## tetragonal zirconium titanium ruthenium antimonide (Zr2TiRu3Sb3) (space group I-4m2)
r2SCAN results
volume: 20.4 Å³/atom

## orthorhombic vanadium diiodide (VI2) (space group Pnnm)
r2SCAN results
maximum on-site magnetic moment: 2.68 μ_B
saturation magnetisation μ_0M_s: 0.37 T
FM stabilisation energy against the most favourable competing order: 5 meV per magnetic atom

## tetragonal tantalum cobalt rhodium hydride (TaCo2RhH) (space group P4/mmm)
r2SCAN with spin-orbit coupling in second variation results
r2SCAN orbital moment on the atom with the largest magnetic moment: 0.026 μ_B

## rhombohedral strontium iron platinum oxide (Sr2FePtO6) (space group R-3)
r2SCAN results
formation enthalpy: -1.96 eV atom⁻¹

## orthorhombic lithium nickel nitride (LiNiN) (space group Pmc2_1)
r2SCAN results
maximum on-site magnetic moment: 0.83 μ_B
saturation magnetisation μ_0M_s: 0.00 T
FM stabilisation energy against the most favourable competing order: -93 meV per magnetic atom

## rhombohedral silver cobalt chloride (AgCoCl3) (space group R-3c)
r2SCAN results
shear modulus G: 19 GPa
modulus of elasticity: 52 GPa

## hexagonal rubidium copper carbide (Rb3CuC4) (space group P6_3/mmc)
DD-r2SCANH with spin-orbit coupling results
offset of the lowest direct gap above the band gap computed with DD-r²SCANH: 0.00 eV

## arsenolite (arsenic trioxide) (space group Fd-3m)
r2SCAN+D4 results
formation enthalpy: -1.28 eV atom⁻¹
measured: formation enthalpy = -1.361 eV/atom (arsenolite, 298 K)

## rhombohedral Ca2ScAsO6 (space group R-3)
HSE06 results
theoretical energy band gap: 5.59 eV

## monoclinic intermetallic Ta2V2CrOs3 (space group Pm)
r2SCAN results
volume: 14.7 Å³/atom

## Ruddlesden-Popper Sr2HfO4 (space group I4/mmm)
r2SCAN results
ρ: 6.51 g/cm3
E_hull (compound itself excluded from the hull): 25 meV atom⁻¹
cohesion energy: 6.48 eV atom⁻¹

## tetragonal Lu2BC2 (space group I4/mmm)
r2SCAN results
total magnetic moment per atom: 0.00 Bohr magnetons per atom

## orthorhombic manganese(II,III) oxide (Mn3O4) (space group Pbam)
r2SCAN results
formation enthalpy: -2.00 eV atom⁻¹
measured: Mn3O4 (I41/amd): formation enthalpy = -1387 kJ/mol (298 K)

## tetragonal intermetallic NiZn2 (space group P4/mmm)
r2SCAN results
volume: 14.6 Å³/atom

## trigonal lutetium zinc aluminum germanide (LuZnAlGe2) (space group P3m1)
r2SCAN results
total magnetic moment per atom: 0.00 Bohr magnetons per atom

## trigonal intermetallic RaSr2Bi2 (space group P-3m1)
r2SCAN+rVV10 results
volume: 45.7 Å³/atom

## orthorhombic cesium thallium tantalum sulfide (Cs2TlTaS4) (space group Aem2)
DD-r2SCANH with spin-orbit coupling results
offset of the lowest direct gap above the band gap computed with DD-r²SCANH: 0.03 eV

## rhombohedral intermetallic Ba2Ru3In (space group R-3m)
r2SCAN results
remark: the magnetic order is undecided
maximum on-site magnetic moment: 1.09 μ_B
saturation magnetisation μ_0M_s: 0.26 T
unsigned degree of spin polarisation at EF: 37 %
FM stabilisation energy against the most favourable competing order: 2.1 meV per magnetic atom

## hexagonal Fe2SeS (space group P-6m2)
r2SCAN results
total magnetic moment per atom: 0.00 Bohr magnetons per atom

## monoclinic Sr3Ni2O4(PO4)2 (space group C2/m)
r2SCAN+U results
volume: 12.5 Å³/atom

## monoclinic Bi3TeSe2F3 (space group Cm)
r2SCAN+rVV10 results
volume: 24.7 Å³/atom

## orthorhombic iron(II) fluoride (FeF2) (space group Pbcn)
r2SCAN+U results
ρ: 4.25 g/cm3
E_hull (compound itself excluded from the hull): 24 meV atom⁻¹
measured: FeF2 (rutile, P42/mnm): density = 4.28 g/cm³

## rhombohedral lithium chromium fluoride (Li3Cr4F12) (space group R-3)
r2SCAN+U results
ρ: 3.39 g/cm3
E_hull (compound itself excluded from the hull): 50 meV atom⁻¹

## tetragonal lithium tetrachlorozincate (Li2ZnCl4) (space group I-4)
DD-r2SCANH with spin-orbit coupling results
theoretical energy band gap: 8.43 eV